First-principles data

| formula | case | theory | remark | result |
|---|---|---|---|---|
| amorphous Ga-Zn oxide (Ga:Zn = 1:2) | Zn atom (bonded to 4 O; 3.94 Å from the defect) at an O vacancy (charge +2; the missing O was bonded to 1 Ga and 3 Zn; nearest metals Zn at 2.1 Å, Ga at 2.3 Å, Zn at 2.5 Å, Zn at 2.7 Å and Zn at 2.9 Å) | HSE06 on r2SCAN geometries | such values missed their lab check; a learned potential made the glass; includes a lasting rearrangement of the glass | quadrupole coupling C_Q of ⁶⁷Zn 27.3 MHz |
| amorphous In-Ga-Zn-O (In:Ga:Zn = 1:3:2) | Zn atom (neighbours O at 1.95, 1.99 and 2.19 Å; H at 1.57 Å; nearest metal Ga at 2.84 Å; 1.57 Å from the defect) at an O vacancy holding one H (charge -1; as H on metal; the missing O was bonded to 2 Ga and 1 Zn; nearest metals Ga at 1.5 Å, Ga at 1.6 Å, Zn at 2.0 Å, Ga at 3.5 Å and Zn at 3.5 Å) | LAK on r2SCAN geometries | such values missed their lab check; a learned potential made the glass; metals trap two of the electrons, and in HSE06 such forms are almost never as stable as charge +1 | quadrupole coupling C_Q of ⁶⁷Zn 29.8 MHz; field-gradient asymmetry η 0.85 |